Experiment gives RbClO4 (Pnma) a density of 3.04 g/cm³ (298 K). With rev-vdW-DF2, we obtain for rubidium perchlorate (Cmcm) a density of 2.89 g/cm³.

Calculations on B5PS4 (P3m1) with HSE06 yield a computed least direct gap of 3.54 eV, a density of 2.37 g/cm³ and an energy above competing phases of 43 meV/atom.